{"formula": "initially clean ZrN(100) after adsorption of 4.8 Cl atoms per nm²", "case": "0.84 nm² cell", "xc": "r2SCAN+rVV10", "remark": "from a provisional projection", "mean Cl-Zr ICOHP (added Cl bonded to 1 Zr) [eV]": -5.27, "mean Cl-Zr bond order ICOBI (added Cl bonded to 1 Zr)": 0.92}